Computed values

At the DFT (r2SCAN) level, a (10-11) grain boundary in Ru shows a grain boundary energy of 0.571 J/m² and a volume expansion per unit boundary area of 0.0591 Å. According to DFT (r2SCAN), the second structural variant of the Σ9(221) Mo boundary has a grain boundary energy of 2.316 J/m², a volume expansion per unit boundary area of 0.255 Å and an area-specific resistance (ASR) of 0.935 fΩ m². According to DFT (r2SCAN), a Σ = 5 (310) grain boundary in pure copper has a grain boundary energy of 0.97 J/m², a volume expansion per unit boundary area of 0.283 Å and an area-specific resistance (ASR) of 0.151 fΩ m².